Simulation summary

Formula & Symmetry & Method & Result \\
\hline
half-Heusler NbIrSn & - & HSE & calculated bandgap energy 1.29 eV \\
Tl2O2F & C2/m & r2SCAN+rVV10 & E$_{form}$ -1.12 eV per atom \\